| crystal | space group | system | theory | remark | result | experiment |
|---|---|---|---|---|---|---|
| Al2AsSb | P4/nmm | - | PET-OMat-S (machine-learned potential) | - | lowest zone-centre optic mode frequency (negative when imaginary) 40.79 1/cm | - |
| Ag4In | C2/m | - | DFT (PBEsol) | - | lowest zone-centre optic mode frequency (negative when imaginary) 87.80 1/cm; total EPC strength λ 0.261; electronic mean free path at T = 300 K 21.59 nm | - |
| Ta6Ag3Au | Amm2 | - | SOGGA | - | volume 17 Å3/atom | - |
| Zr2Co2FeNi | C2/m | on the lattice of Zr2Co2NiPd | r2SCAN meta-GGA | - | magnetic moment per atom 0.6 μ_B/atom | - |
| NaAlTe2 | P-3m1 | - | DFT (PBEsol) | - | formation energy from the elements -0.6 eV per atom | - |
| P2SSe2 | Immm | - | r2SCAN meta-GGA | - | volume 19 Å3/atom | - |
| fluorite-type SrCl2 | Fm-3m | -4.5% biaxial strain in the (001) plane, other dimensions held | DFT (PBEsol) | - | strain energy 38.21 meV per atom; mean in-plane stress σ_∥ (positive = tensile) -5.277 GPa | - |
| KGaSiS4 | I-4 | - | r²SCAN+D3(BJ) | - | static k value 7 | - |
| Li2TlI3 | P-4m2 | - | DFT-LDA | doubtful | reciprocal of the direction-averaged inverse hole effective mass 0.777 m₀ | - |
| SnCd4Se5 | I-4 | +3% biaxial strain in the (001) plane | r2SCAN meta-GGA | - | lowest zone-centre optic mode frequency (negative when imaginary) 35.70 1/cm; relative permittivity ε_r (electronic contribution, averaged over directions) 7.112; directionally averaged long-wavelength refractive index 2.667 | - |
| Al5AsSb4 | R3m | at 2 GPa | r2SCAN meta-GGA | - | lowest zone-centre optic mode frequency (negative when imaginary) 39.99 1/cm; average κ_L at 300 K 37.55 W m-1 K-1; κ_L perpendicular to c at 300 K 41.27 W m-1 K-1; direction-averaged lattice contribution to the thermal conductivity at 300 K with every element isotopically pure 38.36 W m-1 K-1 | - |
| As4Se3 | R-3m | - | DFT-LDA | doubtful: it relaxed to a cell whose proportions differ from the given one's by over 8% | C44 52.75 GPa; Poisson's ratio (Voigt–Reuss–Hill average) 0.244 | - |
| PdSb2 | Pnnm | -1.2% uniaxial strain along [010] | r2SCAN meta-GGA | - | lowest zone-centre optic mode frequency (negative when imaginary) 74.40 1/cm | - |
| InGa5Bi6 | P3m1 | on the lattice of InGa5Sb6 | r2SCAN meta-GGA | - | mean NN distance 2.671 Å; avg. NN distance at the Bi site (4 neighbors) 2.688 Å | - |
| Ti2AlSb3 | P-4m2 | - | PBEsol+DMFT | - | largest persistent d-electron local moment in the paramagnet 0.137 Bohr magnetons; highest instantaneous on-site magnetic moment of the d electrons 1.663 Bohr magnetons; quasiparticle mass enhancement 1.157 | - |
| Pb4SSe2Te | P4/mmm | +0.5% biaxial strain in the (001) plane | ωB97X | - | theoretical minimum direct energy gap 4.279 eV | - |
| Ag2CdPbS2Se2 | Fmm2 | +1.2% shear strain between [100] and [010] | HSE12+SOC | doubtful | theoretical minimum direct energy gap 0.526 eV | - |
| LuRhPtAu | Pmmm | on the lattice of ScRhPtAu | r2SCAN meta-GGA | - | mean NN distance 2.803 Å; avg. NN distance at the Lu site (12 neighbors) 2.827 Å | - |
| ZnCd3STe3 | R3m | - | HSE06 hybrid DFT | - | formation energy from the elements -0.6 eV per atom | - |
| CaSnO3 | Cmcm | +2% uniaxial strain along [100] | r2SCAN meta-GGA | - | unit-cell parameter a 3.186 Å; b-axis length 10.30 Å; c lattice constant 7.523 Å; ρ_calc 5.562 g/cm^3; mean NN distance 2.131 Å; shortest Sn nearest-neighbour distance 2.047 Å | unstrained CaSnO3 (perovskite type, Pnma): density = 5.572 g/cm³ (X-ray cell volume) |
| ScGaAl2N4 | P2/m | - | r2SCAN meta-GGA | - | lowest zone-centre optic mode frequency (negative when imaginary) 157.4 1/cm; average κ_L at 300 K 12.75 W m-1 K-1; direction-averaged lattice contribution to the thermal conductivity at 300 K with every element isotopically pure 12.79 W m-1 K-1 | - |
| ZrSn2S2Se4 | P3m1 | - | TASK | - | reciprocal of the direction-averaged inverse hole effective mass 0.341 m₀ | - |
| Cd3Zn4Se7 | R3m | - | HSE06 hybrid DFT | - | volume 26 Å3/atom | - |
| Mg2Sn2P3Sb | C2 | - | SG4 | - | reciprocal of the direction-averaged inverse hole effective mass 0.195 m₀; highest Γ-point phonon frequency of the simulation cell 353.6 1/cm | - |
| Nb3FeRh2 | P4/mmm | - | PET-OMat-S (machine-learned potential) | without LO-TO splitting | highest Γ-point phonon frequency 214 1/cm | - |
| Cs2Na2Mg4AsP3 | I4mm | - | DFT (PBEsol) | doubtful | static k value 13 | - |
| LaPdAs | Cmcm | - | r2SCAN meta-GGA | - | ρ_calc 7.896 g/cm^3; mean NN distance 2.774 Å; unit-cell parameter a 4.404 Å; b-axis length 7.629 Å; c lattice constant 8.017 Å; avg. NN distance at the La site (11 neighbors) 3.238 Å | - |
| Zr3Co4Ge4 | Immm | -0.8% biaxial strain in the (001) plane | DFT (PBEsol) | - | density of states within about 0.4 eV of the Fermi energy 0.723 states/eV per atom; strain energy 2.048 meV per atom; mean in-plane stress σ_∥ (positive = tensile) -2.955 GPa | - |
| LiHgBr3 | C2/m | - | DD-r²SCANH | - | theoretical band-gap energy 4.1 eV | - |
| Mg2HgZnS4 | P3m1 | at 1 GPa | r2SCAN meta-GGA | - | volume 22 Å3/atom | - |
| ScRhNiZn | F-43m | - | PBEsol+DMFT | - | largest persistent d-electron local moment in the paramagnet 0.067 Bohr magnetons; highest instantaneous on-site magnetic moment of the d electrons 1.107 Bohr magnetons; quasiparticle mass enhancement 1.165 | - |
| SrLaIr2P2 | P-3m1 | - | PET-MAD-S 1.6 (machine-learned potential) | - | volume 22 Å3/atom | - |